{"formula": "Cs4AgBr3", "sg": "Cmmm, orthorhombic", "xc": "MACE-MPA-0 (machine-learned potential)", "atomic volume [A^3/atom]": 52}